Computed values

V3Re (P4/mmm, No. 123) by PBEsol → formation energy per atom -0.3 eV per atom
Ba3Sc4O9 (R-3) by SCAN+rVV10 (remark: doubtful: it includes the strain energy of another functional's geometry) → formation energy per atom -3.7 eV per atom
TiPtSe4 (P-3m1, No. 164) by r2SCAN+D3(BJ) → formation energy per atom -0.9 eV per atom
TiIr2Ga (P4/mmm, No. 123) by PET-OMat-S (machine-learned potential) → formation energy per atom -0.7 eV per atom
Cu2CrS4 (I-42m, No. 121) by vdW-DF-cx → formation energy per atom -0.5 eV per atom
TiZrSnSe6 (R3, No. 146) by PET-MAD-S 1.6 (machine-learned potential) (remark: doubtful: it includes the strain energy of another functional's geometry) → formation energy per atom -1.1 eV per atom
Cd2Zn2Se3Te (R3m, No. 160) by HSE06 → formation energy per atom -0.7 eV per atom
Cs2SnBrCl3I2 (Fmm2) by r²SCAN → formation energy per atom -1.6 eV per atom